Computed values

The C_N–Y_Al complex in wurtzite AlN (q = +3) was studied in r2SCAN, where its Bader charge of Al (one atom 2.3 Å from the defect's centre) equals 2.36 e, its Bader charge of N (one atom 2.5 Å from the defect's centre) equals -1.87 e, its Bader charge of Al (one atom 2.5 Å from the defect's centre) equals 2.39 e, its Bader charge of Al (one atom 2.7 Å from the defect's centre) equals 2.32 e, its Bader charge of N (one atom 2.8 Å from the defect's centre) equals -2.23 e and its Bader charge of N (one atom 2.9 Å from the defect's centre) equals -2.38 e.

The Al_Ga–Li_Ga complex in hexagonal GaN (charge -2, atom: Al with 4 N at 1.82 to 1.91 Å, part of the defect) was studied in r2SCAN, where its Bader charge of Al (ground state) equals 2.41 e.

Within r2SCAN, tetragonal Ta-Al compound TaAl3 (I4/mmm) (D0_22 structure) is found to have a Bader charge of Al (on the site beside 8 Al and 4 Ta) of 0.43 e.

Within r2SCAN on r2SCAN+rVV10 geometries, a surface Al atom (bonded to 3 O, and to O of the adsorbate; 0.1 Å below the adsorbate-free surface's top heavy atom) beside reacted acetic acid (split into C2H3O2 (on Al) and H (on O)) on bare, unpassivated amorphous Al2O3 (surface coverage 0.90 nm⁻²) (remark: one small patch, and a learned potential made the glass; other products may be lower) is found to have a Bader charge of Al (ground state) of 2.48 e and a Bader charge of Al (with the core hole, counting its charge) of 2.97 e.

An Al atom (in AlCl; bonded to Cl, and to 3 O of the surface) of the adsorbed product of the step O-H* + O-AlCl2* → (O)2AlCl* + HCl (earlier: AlCl3 monomer binds at O-H and loses Cl as HCl) on am-InGaZnO4 with a surface OH concentration of 6.9 per nm² (surface coverage 0.86 nm⁻²) was studied in r2SCAN on r2SCAN+rVV10 geometries (remark: one small patch, and a learned potential made the glass; the surface is metastable, as it has a lower form; the product may have lower forms), where its Bader charge of Al (ground state) equals 2.45 e, its Bader charge of Al (with the core hole, counting its charge) equals 2.83 e and its adsorbate's gain of Bader electrons with the core hole (which overstates the charge transfer) equals 0.44.

Within r2SCAN on r2SCAN+rVV10 geometries, an Al atom (bonded to 3 N, and to 3 Mo of the surface) of intact adsorbed Al(NMe2)3 on bare Mo(110) (coverage 0.89 per nm²) is found to have a Bader charge of Al (ground state) of 2.09 e, a Bader charge of Al (with the core hole, counting its charge) of 1.68 e and an adsorbate's gain of Bader electrons with the core hole (which overstates the charge transfer) of 1.19.

Within r2SCAN, borosilicate glass with 4 B per 15 Si and one extra Al atom (net charge +1, mean of the cells) (remark: the glass is a bond-switching model) is found to have a Bader charge of Al (at the transition state of migration) of 1.85 e and a strain energy of the glass (at the transition state of migration) of 5.26 eV.

The Al_Hf–Ga_Hf complex in ordered Hf0.5Zr0.5O2 (Pc) (polar orthorhombic phase, Hf and Zr in alternate (001) planes, charge -2, atom: Al with 6 O at 1.86 to 2.16 Å, part of the defect) was studied in r2SCAN, where its Bader charge of Al (ground state) equals 2.53 e.